DFT results

| Compound | Symmetry | System | Functional | Remark | Hole effective mass (harmonic mean over directions) [m_0] |
|---|---|---|---|---|---|
| CsRbH2Te2 | P21/m | 2 + 2 superlattice | r2SCAN+D3(BJ)-ATM | - | 0.806 |
| AgCdInS<sub>3</sub> | Cm | - | r2SCAN | doubtful | 0.973 |